When AsCV2 MAX phase is calculated with HSEsol, the energy of formation is -0.7 eV/atom.